First-principles data

DFT-r2SCAN run on Cu2O2PuS2Y in P4mm finished: main component V_zz of the EFG tensor at O = -1.30 ×10²¹ V/m², quadrupole asymmetry parameter for oxygen = 0.03, magnitude of the O quadrupole coupling constant = 0.806 MHz, highest-frequency O NQR line = 0.242 MHz
r²SCAN + spin-orbit coupling run on Fe6Ni5Pd in Cmmm finished: magnetocrystalline anisotropy energy per unit volume = 0.23 MJ/m³, magnetocrystalline anisotropy (MCA) = 0.018 meV per magnetic atom, μ₀H_a = 0.33 T, magnetic hardness parameter = 0.30, theoretical maximum energy product = 382 kJ/m³
r²SCAN + spin-orbit coupling run on Cu3FeZn4 in P4/mmm finished: magnetocrystalline anisotropy energy per unit volume = 0.063 MJ/m³, magnetocrystalline anisotropy (MCA) = 0.039 meV per magnetic atom
r²SCAN+rVV10 shifted to the HSE06 gap run on C32H36Br2N4 in P-1 finished: refractive index at a wavelength of 589 nm = 1.85
DD-RSH-CAM run on tetragonal scheelite BiO4V, interstitial vanadium finished: E(2+/0) - E_VBM = 2.10 eV, E_CBM - E(2+/0) = 1.80 eV, E_CBM - E(0/-) = 0.74 eV
DFT-r2SCAN run on FeIrNiRh in Pmm2 finished: quadrupole asymmetry parameter for rhodium = 0.11, main component V_zz of the EFG tensor at Ir = 9.95 ×10²¹ V/m², quadrupole asymmetry parameter for iridium = 0.38, magnitude of the Ir quadrupole coupling constant = 196 MHz, highest-frequency Ir NQR line = 101 MHz
r²SCAN with HSE06 band edges run on Bi7Nb3O18 in P1, Cr-on-Nb substitution, 1a site at (0.83, 0.64, 0.79) finished: acceptor ionization energy (0/-) = 1.41 eV, E_CBM - E(0/-) = 1.85 eV, E(-/2-) - E_VBM = 1.61 eV, E_CBM - E(-/2-) = 1.64 eV
DFT-r2SCAN run on B4DyOs in Pbam finished: main component V_zz of the EFG tensor at Os = 6.95 ×10²¹ V/m², quadrupole asymmetry parameter for osmium = 0.50, magnitude of the Os quadrupole coupling constant = 145 MHz, highest-frequency Os NQR line = 75.3 MHz
HSE06 + spin-orbit coupling run on Ba3Ga2Sb4 in C2/m finished: S (undoped, τ ∝ 1/DOS, 300 K) = -8 μV K⁻¹
DFT-r2SCAN run on CaNiN in P42/mmc finished: G-modulus = 58.6 GPa, elastic modulus (E) = 150 GPa, negative ratio of transverse to axial strain = 0.28, mass density = 4.26 g/cm³, incompressibility K = 109 GPa, universal anisotropy factor A_U = 1.4
DFT-r2SCAN run on Cr4ScZr in I-4m2 (remark: The state that began with all its spins parallel has lost its moments, and lies 178 meV per spin above this order in r2SCAN, which is far less than parallel spins do in the model. So its spins don't follow the model, and none of these values can be relied on) finished: T_N = 620 K, maximum magnon velocity = 99 km s⁻¹
DFT-r2SCAN run on CaIr2V2 in I4/mmm (remark: The state that began with all its spins parallel has lost its moments, and lies 22 meV per spin above this order in r2SCAN, which is far less than parallel spins do in the model. So its spins don't follow the model, and none of these values can be relied on) finished: T_N = 402 K, Curie–Weiss temperature = -110 K, maximum magnon velocity = 76 km s⁻¹
r²SCAN + spin-orbit coupling run on Bi2CaSe4 in R-3m, hole transport (remark: The undoped crystal's own electrons and holes change the coefficient by 10 μV/K or more up to 10¹⁸ per cm³ at 600 K and up to 10¹⁹ at 900 K, and the second set's often at heavier doping and lower temperature too. Those values, of which some even have their sign reversed, hang on the gap, and on giving electrons and holes the same relaxation time. r2SCAN usually makes a gap too narrow. HSE06 gives these bands a gap of 0.58 eV) finished: thermopower S with 1e+21 carriers/cm³ at room temperature = 19 μV K⁻¹
DFT-r2SCAN run on AuCu5 in Amm2, 197Au Mössbauer spectrum finished: quadrupolar splitting for Au = -1.08 mm/s, main component V_zz of the EFG tensor at Au = -10.2 ×10²¹ V/m², quadrupole asymmetry parameter for gold = 0.00
DFT-r2SCAN run on CoFeIr in I4mm finished: main component V_zz of the EFG tensor at Ir = 2.96 ×10²¹ V/m², quadrupole asymmetry parameter for iridium = 0.00, magnitude of the Ir quadrupole coupling constant = 58.4 MHz, highest-frequency Ir NQR line = 29.2 MHz
DFT-r2SCAN run on Pt2Si3 in P6_3/mmc, neutral Pt monovacancy, μ_Pt at the Pt-rich limit (remark: ends as Si on Pt's site beside a vacancy of Si) finished: E_form = 1.96 eV
DFT-r2SCAN run on OPd2Zr4 in Fd-3m finished: magnetic moment per atom = 0.00 μB per atom
r²SCAN with HSE06 band edges run on Mg3Nb2O8 in Cmce, Ti-on-Nb substitution, in the growth regime where the defect forms most readily finished: midgap formation energy = 0.28 eV
DFT-r2SCAN run on Cu2Si2U in I4/mmm finished: main component V_zz of the EFG tensor at Cu = -1.44 ×10²¹ V/m², quadrupole asymmetry parameter for copper = 0.00, magnitude of the Cu quadrupole coupling constant = 7.66 MHz, highest-frequency Cu NQR line = 3.83 MHz, main component V_zz of the EFG tensor at Si = 2.77 ×10²¹ V/m², quadrupole asymmetry parameter for silicon = 0.00
r²SCAN with HSE06 band edges run on Al2Ca2O5 in Fmmm, Gd-on-Ca substitution, in the growth regime where the defect forms most readily finished: energy of formation for net charge +1 with the electron chemical potential at the VBM = -3.39 eV
r²SCAN+rVV10 with HSE06 band edges run on cubic PbS(110)/cubic Bi2Sn2O7(110) heterojunction (remark: this method missed its lab check) finished: conduction band offset ΔE_c (positive if lower in Bi2Sn2O7) = -0.26 eV
DFT-r2SCAN run on AuCa2Cu3Ga4 in P-4m2 finished: main component V_zz of the EFG tensor at Au = 1.45 ×10²¹ V/m², quadrupole asymmetry parameter for gold = 0.00
DFT-r2SCAN run on Au4BaSr3 in Im-3m finished: main component V_zz of the EFG tensor at Au = 9.06 ×10²¹ V/m²
r²SCAN+rVV10 run on CaCe3Rb4S8 in R-3m finished: mean Bader basin volume V_Bader of Rb = 28.0 Å³, mean Bader basin volume V_Bader of Ca = 13.8 Å³, mean Bader basin volume V_Bader of Ce = 19.8 Å³, mean Bader basin volume V_Bader of S = 34.3 Å³